Computed values

formula  system  method  remark  result
clean AlN(10-10)  ordered monolayer of the thiol C6H5F9S (R-SH → RS* + H*, R = 1H,1H,2H,2H-perfluorohexyl, H* on a surface anion), 2.16 molecules/nm², 1 per cell  optB88-vdW on rev-vdW-DF2 geometries  this kind of calculation missed its lab check; such changes were mostly too negative  change in work function after coating, taken as the vacuum-level step with band bending neglected -0.20 eV
clean TiN(100)  ordered monolayer of the phosphonic acid C18H39O3P (R-PO(OH)2 → RPO3H* + ½ H2, R = octadecyl), 3.74 molecules/nm², 1 per cell  BEEF-vdW on rev-vdW-DF2 geometries  this kind of calculation missed its lab check; such changes were mostly too negative  work-function modification Δϕ due to the coating 0.50 eV
bare Al(111)  ordered monolayer of the phosphonic acid C11H25O3P (R-PO(OH)2 → RPO3H* + ½ H2, R = undecyl), 4.84 molecules per nm², 1 per cell  r2SCAN+rVV10 on rev-vdW-DF2 geometries  this kind of calculation missed its lab check; such changes were mostly too negative; a thicker slab binds a little more weakly  work-function modification Δϕ due to the coating -2.18 eV
bare WC(0001), ending in W  ordered monolayer of the phosphonic acid C8H19O3P (R-PO(OH)2 → RPO3H* + ½ H2, R = octyl), 3.42 molecules/nm², 1 per cell  r2SCAN+rVV10 on rev-vdW-DF2 geometries  this kind of calculation missed its lab check; such changes were mostly too negative  work-function modification Δϕ due to the coating -2.72 eV